Calculated properties

bixbyite In2O3 [Ia-3], Zn on In's site next to Zr on In's site, charge +1, spin 1/2, on the In site with 6 O at a mean 2.19 Å and the In site with 6 O at a mean 2.19 Å, about C1 symmetry, nucleus: In with 6 O at 2.14 to 2.27 Å, 2.27 Å from the atom with the most spin; hybrid DFT (HSE06) (remark: the isotropic part lacks core polarization); indium-115 isotropic HFC constant: -56.1 MHz; ¹¹⁵In dipolar hyperfine coupling T (A∥ = A_iso + 2T): -1.87 MHz
wurtzite GaN [P63mc, #186], defect pair of Ga-site In and N-site F, charge +1, spin 1/2, about Cs symmetry, nucleus: In with 3 N at 2.12 Å, part of the defect and with the most spin; hybrid DFT (HSE06) (remark: this charge is never the stable one; the isotropic part lacks core polarization); indium-115 isotropic HFC constant: 3427 MHz; ¹¹⁵In dipolar hyperfine coupling T (A∥ = A_iso + 2T): 122 MHz
ZnGaInO4 [P2/m, #10], defect pair of a F interstitial defect and In-site W, Ga and Zn ordered in rows, charge +1, spin 1/2, on the In site with 6 O at a mean 2.19 Å, about Cs symmetry, nucleus: In with 6 O at 2.12 to 2.32 Å, 3.32 Å from the atom with the most spin, mean of 2 alike; hybrid DFT (HSE06) (remark: sensitive to the k-mesh; rough, as it's sensitive to the k-mesh; the isotropic part lacks core polarization); indium-115 isotropic HFC constant: 19.9 MHz; ¹¹⁵In dipolar hyperfine coupling T (A∥ = A_iso + 2T): 0.51 MHz